First-principles data

* cubic Co6InLa12 in Im-3, cubic: DFT (r2SCAN) N(EF) 0.83 per eV per atom
* monoclinic ClI5Na6 in C2/m, monoclinic: r2SCAN+rVV10 computed min. direct gap 4.30 eV, computed electronic band gap Eg with SOC included 3.98 eV
* zeta-MnZn13: DFT (r2SCAN) logarithmic volume derivative of the magnetic moment 1.19, bulk modulus (K) 81.1 GPa
* monoclinic Ba8InPt2Rh in P2/m, monoclinic: DFT (r2SCAN) reflectance (λ = 450 nm) 33 %, reflectance (λ = 550 nm) 51 %, reflectance (λ = 633 nm) 54 %, reflectance (λ = 650 nm) 54 %
* MgMo2Ir3 in P4/mmm: DFT (r2SCAN) volume 14.8 A^3/atom
* orthorhombic CdMgTe2 in Pmc21, orthorhombic: r2SCAN+rVV10 average atomic basin volume of magnesium from Bader analysis 7.6 Å^3, average atomic basin volume of cadmium from Bader analysis 24.3 Å^3, average atomic basin volume of tellurium from Bader analysis 52.0 Å^3
* cubic Sb3SnY4 in Pm-3m, cubic: r2SCAN+rVV10 average atomic basin volume of yttrium from Bader analysis 17.1 Å^3, average atomic basin volume of tin from Bader analysis 41.8 Å^3, average atomic basin volume of antimony from Bader analysis 42.2 Å^3
* triclinic C11H10N2O4 in P-1, triclinic: hybrid DFT (HSE06) computed energy band gap 3.91 eV
* hexagonal C3GaNb2Ti2 in P63/mmc, hexagonal: DFT (r2SCAN) volume 12.4 A^3/atom
* tetragonal Ag3RuSc2 in P4/mmm, tetragonal: DFT (r2SCAN) ΔHf -0.36 eV atom⁻¹
* tetragonal CuF4Hg in I4/mcm, tetragonal: r2SCAN+U number of 3d electrons per copper atom in filled states 9.1, normalized first moment of the occupied Cu 3d projected density of states about the VBM -2.45 eV, number of 5d electrons per mercury atom in filled states 9.9, normalized first moment of the occupied Hg 5d projected density of states about the VBM -3.42 eV, number of 2p electrons per fluorine atom in filled states 5.7, normalized first moment of the occupied F 2p projected density of states about the VBM -2.55 eV
* orthorhombic Au2Sr3Zn9 in Immm, orthorhombic: DFT (r2SCAN) average atomic basin volume of strontium from Bader analysis 18.5 Å^3, average atomic basin volume of gold from Bader analysis 26.1 Å^3, average atomic basin volume of zinc from Bader analysis 19.2 Å^3